a-Zn0.6Al0.4O0.73N0.31 gate dielectric on 4H-SiC | DFT (r2SCAN) (remark: a learned potential made the glass) | insulator density 3.961 g/cm^3 | optical dielectric constant of the insulator 3.604
Au (001)/CaF2 (110) stack | r2SCAN+rVV10 | interlayer distance at the interface 2.74 angstrom
ZrSe2 on WSeS | HSE06 with r2SCAN's spin-orbit shift | computed E_g(WSeS) 1.904 eV | computed E_g(ZrSe2) 1.075 eV
a-Y0.9Ge0.1O1.55 gate dielectric on GaN | r2SCAN with hybrid band edges (remark: a learned potential made the glass) | hole tunneling barrier 1.276 eV
HfO2 (001) [P42/nmc] with a Hf2Si (101) [I4/mcm] overlayer | r2SCAN+rVV10 | shortest nearest-neighbor distance across the interface 2.00 angstrom | interface dipole -1.01 eV
substitutional S at the Al(001)/Ge(001) interface, on the Ge site, sheet concentration of 1.55×10¹⁴ atoms/cm² | hybrid DFT (HSE06) (remark: another sort of site lies lower; the reference site may not be converged; an idealized interface; the same calculation in r2SCAN failed its lab check) | interfacial segregation energy (Ge bulk reference) -1.74 eV
InGaAs2 (110)–WSi2 interface | DFT (r2SCAN) | interfacial energy 1.90 J m⁻²
MoO3 (100) [Pnma] with a RbHgF3 (110) [Pm-3m] overlayer | r2SCAN+rVV10 | W_sep 0.26 J m⁻² | shortest nearest-neighbor distance across the interface 2.61 angstrom | interface dipole -0.01 eV